First-principles data

freestanding (111)-oriented nonpolar Pbcn ZrO₂ thin film with a thickness of 5 cation layers, indexed on a 5.0 × 5.6 × 5.2 Å cell, with 2 H2O taken up on each face per 48 Å² cell by one-shot HSE06 on r2SCAN+rVV10 orbitals and geometries (remark: not checked against measurements) → energy of the crystal that it was cut from relative to the bulk monoclinic (P21/c) phase 108.6 meV per cation
unsupported 2-cation-layer (111) slab cleaved from ferroelectric o-HfO₂ (Pca21), polar axis c, with 4 × (O replaced by 2 F) on each face per 45 Å² cell, faces named by its polarization as cut by LDA on r2SCAN+rVV10 geometries (remark: not checked against measurements) → energy of the crystal that it was cut from relative to the bulk monoclinic (P21/c) phase 48.6 meV per cation